When VNb5N3 (space group Cm) is calculated with r²SCAN, the mean distance from the V site to its 3 nearest neighbours is 2.057 Å. When Ta3VC2 (space group Pm, monoclinic) is calculated with r²SCAN, the mean distance from the V site to its 3 nearest neighbours is 2.075 Å. We ran r²SCAN on TaV3CN (space group Cm, monoclinic) and found that its mean distance from the V site to its 3 nearest neighbours is 2.026 Å.